{"formula": "trigonal BaRuIrO6", "sg": "No. 149", "xc": "r²SCAN", "rms displacement at 298 K (O, c) [Å]": 0.106, "rms displacement at 298 K (O, perpendicular to c) [Å]": 0.096}
{"formula": "monoclinic AgOCN", "sg": "No. 11", "xc": "r2SCAN+rVV10", "rms displacement at 298 K (O, a) [Å]": 0.206, "rms displacement at 298 K (O, b) [Å]": 0.224, "rms displacement at 298 K (O, c) [Å]": 0.174, "rms displacement at 298 K (N, a) [Å]": 0.189, "rms displacement at 298 K (N, b) [Å]": 0.175, "rms displacement at 298 K (N, c) [Å]": 0.181}
{"formula": "BaMn2O(PO4)2", "sg": "C2", "xc": "r2SCAN+U", "rms displacement at 298 K (Ba, a) [Å]": 0.092, "rms displacement at 298 K (Ba, b) [Å]": 0.099, "rms displacement at 298 K (Ba, c) [Å]": 0.094, "rms displacement at 298 K (Mn, a) [Å]": 0.074, "rms displacement at 298 K (Mn, b) [Å]": 0.090, "rms displacement at 298 K (Mn, c) [Å]": 0.087}
{"formula": "trigonal GaGeAsSe", "sg": "No. 156", "xc": "r2SCAN+rVV10", "rms displacement at 298 K (Se, c) [Å]": 0.132, "rms displacement at 298 K (Se, perpendicular to c) [Å]": 0.098}